First-principles data

Crystal & Case & Theory & Remark & Core-level In 3d binding-energy shift (relative to its element's mean in the defect-free film) [eV] \\
\hline
a-InGaZnO$_{4}$ obtained at a quenching rate of 3 K ps⁻¹ & In atom (with a share of the trapped electrons; neighbours O at 2.15, 2.21, 2.22, 2.28 and 2.59 Å; nearest metal In at 2.96 Å; 1.9 Å from the defect) at an O vacancy (charge 0; the missing O was bonded to 2 In and 1 Zn; nearest metals In at 1.8 Å, In at 1.9 Å, Zn at 2.0 Å, Ga at 3.0 Å and Zn at 3.4 Å) & r2SCAN ΔSCF & not checked against measurements; a learned potential made the glass & -0.10 \\